Simulation summary

When CaYCo₂Si (Imm2) is calculated with HSE06, the lowest optical phonon frequency at Γ (imaginary shown as negative) is 127.5 1/cm.
When Mg₄Cd₄Te₃SSe₄ (P1) is calculated with PET-OMat-S (machine-learned potential), the lowest optical phonon frequency at Γ (imaginary shown as negative) is 25.05 1/cm.
We ran vdW-DF-cx on PtIn₃ (I4/mmm) and found that its lowest optical phonon frequency at Γ (imaginary shown as negative) is 22.37 1/cm.
We ran PBEsol on CuAl8 (I4/mmm) and found that its lowest optical phonon frequency at Γ (imaginary shown as negative) is 85.85 1/cm.